Calculated properties

| crystal | space group | system | theory | remark | result |
|---|---|---|---|---|---|
| (100) Au3Lu surface | #59 | 9.8 Å film | HISS+SOC | - | E_vac − EF 4.4 eV |
| Rh2V3 | #69 | - | vdW-DF | - | near-Fermi-level density of states (DOS, window half-width ≈ 0.4 eV) 1.119 states/eV per atom |
| ZrTi3V2C6 | C2/m | - | PBEsol | - | near-Fermi-level density of states (DOS, window half-width ≈ 0.4 eV) 0.351 states/eV per atom |
| Co4Ni2PdPt5 | #44 | - | EAM (force field) | - | atomic volume 13 A^3/atom |
| (010) Au4CuGa surface | #65 | 21.7 Å film | vdW-DF-C09 | doubtful: it includes the strain energy of another functional's geometry | surface energy 1.3 J/m^2 |
| (110) AsBa2BiCd surface | #36 | 4.6 Å film | HSE06 | - | ionization energy 3.1 eV |
| MoS2Se2Sn | #1 | Sb-for-S substitution (site 1 of 4), 1 in 12 | EV93 | - | near-Fermi-level density of states (DOS, window half-width ≈ 0.4 eV) 0.326 states/eV per atom |
| Ti3InN | R-3m | Cd substituting for Ti, 1 in 21 | HSE06 | - | energy of substitution 2.2 eV |
| Au2Cu3Pd3 | #47 | Pt-for-Pd substitution (site 2 of 3), 1 in 12 | r²SCAN | - | a 3.710 Å; b-axis lattice constant 3.951 Å; c-axis length 7.842 Å; ⟨d⟩ from the doped site to its 12 NNs 2.710 Å; per-atom volume change ΔV/V0 0.090 % |
| Au5Pd5Sr2 | #47 | Ca-for-Sr substitution (next to 6 Au and 12 Pd), 1 in 4 | r²SCAN | - | energy of substitution 0.3 eV |
| MgMoRh2 | #123 | neutral Rh-on-Mo antisite, 32-atom cell | r²SCAN | - | mean radial shift ⟨Δr⟩ of the defect's first neighbours (negative if inward) -0.012 Å; displacement d_max of the most displaced host atom 0.018 Å |
| C2NaO2 | #14 | neutral O vacancy (3-fold site), 40-atom cell, from the pure elements | r²SCAN | - | formation energy E_f 4.4 eV |